compound & system & theory & remark & log10 of the reactive sticking coefficient at 300 °C, neglecting site blocking by the layer \\
\hline
cleavage reaction N$_{2}$H$_{4}$(a) → 2 NH$_{2}$(a) on the CO-covered Mo(321) facet (9.0 CO per square nanometre) & 1.11 nm² cell & harmonic transition-state theory on optB88-vdW//rev-vdW-DF2 & the same calculation in rev-vdW-DF2 missed its lab check on clean surfaces' barriers; the layer has a lower arrangement that the search missed; counts from the reactant's rearranged layer; the search may have missed a lower arrangement of the layer; any barrier to entering the layer is left out & 0.0 \\
step HCOOH* → COOH* + H* on DMPD-precovered Ru(10$\bar{1}$5) (1.2 DMPD/nm²) & 1.69 nm² cell, dmpd: 2,4-dimethylpentadienyl & harmonic transition-state theory on rev-vdW-DF2 & this method missed its lab check on clean surfaces' barriers; any barrier to entering the layer is left out & 0.0 \\